Simulation summary

Mn3Ni (space group P63/mmc) / r2SCAN meta-GGA / net magnetization: 0.80 T / Fermi-level spin polarization: -39 %
AuIn4La5 (space group P4/mmm) / r2SCAN meta-GGA / net magnetization: 0.015 T / Fermi-level spin polarization: 9 %
K2U2TiS6 (space group C2/m) / r²SCAN+rVV10 / net magnetization: 0.24 T / Fermi-level spin polarization: 100 %
HfSe4V (space group C2/m) / r²SCAN+rVV10 / net magnetization: 0.095 T / Fermi-level spin polarization: 56 %
In2PtSr8 (space group C2/m) / r2SCAN meta-GGA / net magnetization: 0.015 T / Fermi-level spin polarization: 10 %
C14H28CoN2O12 (space group P-1) / r²SCAN+U+rVV10 / net magnetization: 0.073 T
InNi3S2Sn (space group R-3m) / r2SCAN meta-GGA / net magnetization: 0.027 T / Fermi-level spin polarization: -8 %
KCr2Te4 (space group P2/m) / r²SCAN+rVV10 / net magnetization: 0.29 T / Fermi-level spin polarization: 39 %